α-AgMgSb
functional: r2SCAN+D3(BJ)-ATM+SOC
remark: doubtful: it includes the strain energy of another functional's geometry
formation energy: -0.26 eV/atom

tetragonal FeCsF4 (space group P4/nmm), v_Fe^× center, periodic cell with 24 atoms
functional: LAK
remark: not the ground state
net spin moment of the cell: 14 μB
largest spin moment on one atom: 4.314 μB

cubic PtFeTiLi (space group F-43m)
functional: GGA-PBEsol
magnetic moment: 0.16 μB/atom

tetragonal GaPSe4 (space group P-42c), Sn_Ga center, sublattice concentration 1/4
functional: DFT-LDA
remark: doubtful: the moment doesn't fit the electron count, so bands are partly filled on this k-mesh
net spin moment of the cell: 0.772 μB
largest spin moment on one atom: 0.134 μB